DFT results

## Sn₂GeSiO₈ (Pmmm, no. 47), +2% equibiaxial strain in (100)
r²SCAN results
hole mass (harmonic mean over directions): 1.658 m_e
energy relative to the unstrained cell: 8.434 meV/atom
mean in-plane stress, positive in tension: 6.596 GPa